Simulation summary

gaseous RhF(CO)2, name: dicarbonylfluororhodium by ωB97M-V//ωB97X-D3(BJ) → Rh 4d share of the orbital emptied by vertical ionization 78 %, Rh 5s share of the orbital emptied by vertical ionization 11 %, F 2p share of the orbital emptied by vertical ionization 5 %, root-mean-square radius of the orbital emptied by vertical ionization 1.2 Å
amorphous multicomponent oxide with In, Ga and Zn cations in a mole ratio of 5:1:3, O atom (neighbours In at 2.12 Å (which has 6 O), In at 2.12 Å (4 O), In at 2.14 Å (4 O), In at 2.23 Å (6 O); 2.61 Å from the defect) at an O vacancy (charge +1; the missing O was bonded to 4 In; nearest metals In at 2.0 Å, In at 2.3 Å, In at 2.4 Å, In at 2.6 Å and In at 3.7 Å) by LAK on r2SCAN geometries (remark: not checked against measurements; a learned potential made the glass; it may ionize in a larger cell; this form is never the stable one in HSE06) → isotropic ¹⁷O hyperfine coupling -69.9 MHz, principal ¹⁷O hyperfine value (smallest in size) -58.0 MHz, principal ¹⁷O hyperfine value (middle in size) -58.3 MHz, principal ¹⁷O hyperfine value (largest in size) -93.3 MHz
amorphous Al2O3 surface with an OH density of 7.2 nm⁻², reaction [C2H5S]* + Mo(CO)6 → [C2H5S]Mo(CO)5* + CO at a full inhibitor layer of ethanethiol (bound by EtSH + OH* → C2H5S* + H2O; 4.5 per nm²), less one molecule per cell,, 1.11 nm² cell by rev-vdW-DF2//r2SCAN+rVV10 (remark: not checked against measurements; one patch of a glass that a learned potential made; the slab has a lower form) → transition-state energy (relative to the separated reactants) 0.76 eV, activation barrier (from the adsorbed state) 1.32 eV, reaction energy (from the separated reactants to the adsorbed products) 0.11 eV, reaction energy (from the separated reactants to the separated products) 0.29 eV
non-crystalline SiBCN with 8 atom % H (represented by Si28B24N54C8H10), reaction B-N + H2 → B-H + H-N of one molecule with one B-N bond, lowest found in a search over such bonds by r2SCAN on r2SCAN+rVV10 geometries (remark: barely checked against measurements; the glass is a bond-switching model; this glass's gap and easiest reactions may be those of defects; probably about 0.2 eV too low, to judge by coupled cluster on molecules) → transition-state energy (relative to the free gas and the empty glass) 0.75 eV
the gas-phase insertion TaI5 + SiCl2 → Ta(SiCl2I)I4 by collision theory for hard spheres 5 Å across (remark: not checked against measurements; no saddle was found, and the real rate may be far lower; may be far slower at low pressure) → log10 of an upper bound on the rate constant in cm³ molecule⁻¹ s⁻¹ (100 °C, high-pressure limit) -9.6, log10 of an upper bound on the rate constant in cm³ molecule⁻¹ s⁻¹ (200 °C, high-pressure limit) -9.6, log10 of an upper bound on the rate constant in cm³ molecule⁻¹ s⁻¹ (300 °C, high-pressure limit) -9.5, log10 of an upper bound on the rate constant in cm³ molecule⁻¹ s⁻¹ (400 °C, high-pressure limit) -9.5
near-interfacial V_O in an amorphous HfO2/In3GaZn2O8 bilayer, both layers amorphous, 2.5 Å into the amorphous In3GaZn2O8 from interface 1, at a site bonded to 3 In + 1 Zn by DFT-HSE06 (remark: one site in one model) → net spin moment (charge state +1) 1 μB, shortest distance across the vacancy, Zn-In (charge state +1) 2.94 Å, largest Hirshfeld spin of one atom, on In (charge state +1) 0.26 μB
aqueous oxidation of the Si-H bond of Si(SiH3)(PH2)(OH)-H (a cluster model of silicon with phosphorus) by H2O2, 3 further explicit waters, etchant at 1 mol/L, multistep oxidation by LC-ωPBE-D3(BJ)/SMD//B3LYP-D4 (remark: this method missed its lab check; the change with temperature is unreliable) → log10 of the Eyring rate per bond in s⁻¹ (80 °C, 1 mol/L of etchant) -8.9
AlTi2C in #194, molybdenum diffusion by exchange with a vacancy, on Al's site, paired with a vacancy of Al by PBEsol on r2SCAN geometries (remark: not checked against measurements) → solute-vacancy binding energy (positive if they attract) 0.13 eV
gas-phase reaction ReMe(CO)5 → ReMe(CO)4 + CO by a collision-limit estimate on ωB97M-V//PBE0-D3(BJ) (remark: not checked against measurements) → log10 of an upper bound on the high-pressure rate constant in s⁻¹ (200 °C) 2.0, log10 of an upper bound on the high-pressure rate constant in s⁻¹ (300 °C) 4.9, log10 of an upper bound on the high-pressure rate constant in s⁻¹ (400 °C) 7.0
electron-attachment-induced cleavage of vapor-phase WClBr4 into neutral WClBr3 and the atomic bromine anion by r2SCAN-D4//ωB97X-D3(BJ) (remark: not checked against measurements) → thermochemical threshold energy at 0 K -1.11 eV
amorphous InGaZnO4 (cooled at 270 K/ps), O atom (bonded to 2 Ga and 1 Zn; 2.39 Å from the defect) at an O vacancy (charge +2; the missing O was bonded to 2 In and 2 Zn; nearest metals In at 2.4 Å, Zn at 2.4 Å, In at 2.4 Å, Zn at 2.5 Å and Zn at 3.2 Å) by DFT-r2SCAN (remark: not checked against measurements; a learned potential made the glass; without the cell's charged background, about 0.2 eV higher per unit of positive charge; with the core hole its sign may differ) → initial-state O 1s binding-energy shift (relative to its element's mean in the defect-free film) 0.16 eV, initial-state O 1s binding-energy shift (relative to the same atom without the defect) 0.40 eV
interstitial H in amorphous In-Ga-Zn-O with an In:Ga:Zn atomic ratio of 2:3:1, 174-atom sample no. 2, Fermi level at the conduction band minimum, against ½H2 by DD-PBE0 (remark: a learned potential made the glass; not checked against measurements; includes a lasting rearrangement of the glass) → formation energy at the most stable site (charge -1, as a hydroxyl beside two trapped electrons) -0.43 eV